Computed values

With PBEsol, we obtain for Sn replacing Pb (Sn_Pb) in tetragonal PdPb2 (I4/mcm) (1 out of 16) (remark: doubtful: it includes the strain energy of another functional's geometry) a substitutional energy of -0.26 eV.
Calculations on Ta replacing Sn (Ta_Sn) in monoclinic SnGeSi2O8 (Pm) (1 out of 4) with SevenNet-0 (machine-learned potential) yield a substitutional energy of -3.90 eV.
With MACE-MPA-0 (machine-learned potential), we obtain for In replacing Al (In_Al) (12-fold site) in orthorhombic IrCuAl2 (Cmme) ((010) biaxial strain ε_∥ = +1.2% (ordered-cell indexing), 1 of 16 sublattice sites) a substitutional energy of 1.84 eV.
Calculations on Sb replacing Te (Sb_Te) (next to 3 Cd and 1 Mg) in trigonal ordered Mg0.5Cd0.5Te (P3m1) (1 out of 18) with PET-OMat-S (machine-learned potential) yield a substitutional energy of 1.35 eV.
With rev-vdW-DF2, we obtain for Bi substituting for Sn in SnP (P-3m1) (1 in 18) (remark: doubtful: it includes the strain energy of another functional's geometry) a substitutional energy of 0.64 eV.
With PBE, we obtain for Si replacing Ge (Si_Ge) (site 2 of 2) in tetragonal HfZrGe2O8 (I-4) (1 out of 4) (remark: doubtful) a substitutional energy of -2.99 eV.
With vdW-DF2, we obtain for Bi replacing Sn (Bi_Sn) (next to 4 Si) in trigonal Sn2Ge3Si7 (P3m1) (1 out of 6) (remark: doubtful: it includes the strain energy of another functional's geometry) a substitutional energy of 1.12 eV.
Calculations on Cd replacing Al (Cd_Al) (site 3 of 3) in trigonal CoAg2Al3 (P3m1) (1 out of 12) with LDA (remark: doubtful: it includes the strain energy of another functional's geometry) yield a substitutional energy of 1.13 eV.
Calculations on Ti replacing Zr (Ti_Zr) in t-ZrO2 (1 out of 8) with PBE yield a substitutional energy of 1.43 eV.
Calculations on As replacing S (As_S) (site 1 of 6) in trigonal ordered Hg0.5Zn0.5S (P3m1) (1 out of 18) with PET-OMat-S (machine-learned potential) yield a substitutional energy of 1.47 eV.
With r2SCAN+D3(BJ), we obtain for Zn replacing Ga (Zn_Ga) (site 1 of 2) in trigonal ordered In0.5Ga0.5Se (P3m1) (1 out of 8) (remark: doubtful) a substitutional energy of 0.53 eV.
With PBE, we obtain for Nb replacing Ti (Nb_Ti) (site 2 of 3) in rhombohedral HfTi3C3N (R3m) (1 out of 12) (remark: doubtful: it includes the strain energy of another functional's geometry) a substitutional energy of 0.48 eV.
With PBE+D3, we obtain for P substituting for Se (site 1 of 3) in Ge2SSe3 (P3m1) (1 in 12) a substitutional energy of 1.26 eV.
Calculations on S replacing N (S_N) (site 6 of 8) in monoclinic ordered Ge0.5Si2.5N4 (Pm) (1 out of 24) with PBEsol (remark: doubtful) yield a substitutional energy of 4.75 eV.
Calculations on As replacing Se (As_Se) (site 1 of 6) in monoclinic PdTaNbSe6 (Cm) (1 out of 30) with rVV10 yield a substitutional energy of 1.19 eV.
Calculations on Ge replacing Si (Ge_Si) in tetragonal LaCu2Si2 (I4/mmm) (1 out of 10) with PBEsol yield a substitutional energy of 0.09 eV.
With PBE, we obtain for Hf replacing Ti (Hf_Ti) in orthorhombic TiNbSi4 (F222) (1 out of 6) (remark: doubtful: it includes the strain energy of another functional's geometry) a substitutional energy of 0.18 eV.
Calculations on Ta replacing Sb (Ta_Sb) in orthorhombic LaSbO4 (Pbcn) (1 out of 8) with PBE (remark: doubtful: it includes the strain energy of another functional's geometry) yield a substitutional energy of -6.37 eV.
Calculations on Nb substituting for Hf in HfTiSi2 (P21/m) (1 in 8) with PBE yield a substitutional energy of 0.33 eV.
With LAK, we obtain for Ta replacing Zr (Ta_Zr) in hexagonal ZrWAlC (P-6m2) (1 out of 8) (remark: doubtful: it includes the strain energy of another functional's geometry) a substitutional energy of 0.18 eV.
Calculations on O replacing N (O_N) (site 4 of 8) in monoclinic ordered Si0.5Ge2.5N4 (Pm) (1 out of 16) with MACE-MPA-0+D3(BJ) (machine-learned potential) yield a substitutional energy of -1.69 eV.
With PBE, we obtain for As replacing Ge (As_Ge) in B20 RuGe (1 out of 16) (remark: doubtful: it includes the strain energy of another functional's geometry) a substitutional energy of 0.42 eV.
Calculations on Ge replacing P (Ge_P) in orthorhombic Li3PS4 (Fmm2) ((110) biaxial strain ε_∥ = -0.75% (ordered-cell indexing), 1 of 4 sublattice sites) with SevenNet-0+D3(BJ) (machine-learned potential) yield a substitutional energy of 0.37 eV.
With r²SCAN, we obtain for Bi substituting for Ge (site 1 of 2) in Ti2GeSi3 (P2) (1 in 6) a substitutional energy of 1.98 eV.